DFT results

At the r²SCAN level, a neutral Nb-on-Rh antisite (site 4 of 4) in ScNb2Rh9 in P4/mmm (48-atom cell, from the pure elements) shows an energy of formation of 0.5 eV.